r2SCAN+D3(BJ) run on ZrBr4 (space group P2/c), -1.5% biaxial strain in the (001) plane finished: a-axis lattice constant = 6.600 angstrom, b lattice parameter = 7.686 angstrom, length of lattice vector c = 6.581 angstrom, density = 4.295 g/cm³, mean nearest-neighbour (NN) spacing = 2.549 angstrom, shortest Br–neighbor distance in the first coordination shell = 2.478 angstrom [observed: unstrained ZrBr4 (Pa-3): density = 3.98 g/cm³]
PBE run on BaPbZr2O6 (space group Pmm2), +3% biaxial strain in the (010) plane finished: a-axis lattice constant = 4.331 angstrom, b lattice parameter = 8.249 angstrom, length of lattice vector c = 4.375 angstrom, density = 6.617 g/cm³, mean nearest-neighbour (NN) spacing = 2.183 angstrom, shortest Ba–neighbor distance in the first coordination shell = 2.869 angstrom
PBEsol run on WMoN2 (space group Pmm2) finished: a-axis lattice constant = 2.845 angstrom, b lattice parameter = 2.855 angstrom, length of lattice vector c = 4.933 angstrom, density = 12.75 g/cm³, mean nearest-neighbour (NN) spacing = 2.161 angstrom, shortest W–neighbor distance in the first coordination shell = 2.146 angstrom
PBEsol run on ordered Hf0.25Ti0.75O2 (space group No. 21), -3% equibiaxial strain in (100) finished: a-axis lattice constant = 5.598 angstrom, b lattice parameter = 9.556 angstrom, length of lattice vector c = 5.256 angstrom, density = 5.315 g/cm³, mean nearest-neighbour (NN) spacing = 1.936 angstrom, shortest O–neighbor distance in the first coordination shell = 1.907 angstrom
PBEsol run on BaSr2Sn3O9 (space group No. 123), -1.6% equibiaxial strain in (001) finished: a-axis lattice constant = 4.019 angstrom, length of lattice vector c = 12.36 angstrom, density = 6.757 g/cm³, mean nearest-neighbour (NN) spacing = 2.186 angstrom, shortest Sr–neighbor distance in the first coordination shell = 2.842 angstrom, d_max from Sr to its first coordination shell = 2.861 angstrom
PBE run on SnSi2Ge3 (space group No. 44), +2.4% equibiaxial strain in (001) finished: a-axis lattice constant = 4.194 angstrom, b lattice parameter = 12.58 angstrom, length of lattice vector c = 5.704 angstrom, density = 4.335 g/cm³, mean nearest-neighbour (NN) spacing = 2.487 angstrom, shortest Sn–neighbor distance in the first coordination shell = 2.645 angstrom
r²SCAN run on ZnS (space group No. 156), +2.4% strain applied along the [1-100] axis finished: a-axis lattice constant = 3.870 angstrom, length of lattice vector c = 30.98 angstrom, density = 4.096 g/cm³, mean nearest-neighbour (NN) spacing = 2.336 angstrom, shortest S–neighbor distance in the first coordination shell = 2.334 angstrom, d_max from S to its first coordination shell = 2.356 angstrom [observed: unstrained ZnS (α (hexagonal), P63mc): density = 4.09 g/cm³ (theoretical density)]
r²SCAN run on ordered Zr0.4Ti0.6N (space group No. 12), +1% strain applied along the [001] axis finished: a-axis lattice constant = 10.31 angstrom, b lattice parameter = 3.094 angstrom, length of lattice vector c = 7.696 angstrom, density = 6.171 g/cm³, mean nearest-neighbour (NN) spacing = 2.141 angstrom, shortest Ti–neighbor distance in the first coordination shell = 2.109 angstrom